formula	symmetry	functional	surface energy γ [J/m2]
GaCuNi₆(113)	P4/mmm, #123	DFT-r2SCAN	2.07